Simulation summary

Compound; Symmetry; Case; Theory; Remark; IP [eV]
LaFeO3; R-3c, rhombohedral; (11-20) facet, 8.2 Å film; HSE06 hybrid DFT; -; 4.57
anti-PbCl2-type Cs2S; -; (0 0 1) facet, 15.4 Å film; r2SCAN meta-GGA; -; 2.77
Mo2SSe2Te; Cm; sheet, 4 layers; mTASK; doubtful; 4.57
RbBeCl3; Cmc21; (010) surface, 6.9 Å film; DFT-LDA; -; 6.68